monoclinic zirconium oxide (P21/c), Nb_Zr-F_O pair, charge +1, spin 1/2, on the O site with 3 Zr at a mean 2.09 Å, about C1 symmetry, nucleus: Nb with 6 O at 1.99 to 2.22 Å and 1 F at 2.23 Å, part of the defect and with the most spin by HSE (remark: transition-metal guests' couplings missed their lab check; much of the isotropic part may be the PAW potential's error; the PAW potential put a test molecule's isotropic part far off; the orbital term is left out, and may be large) => isotropic part of the ⁹³Nb hyperfine tensor -282 MHz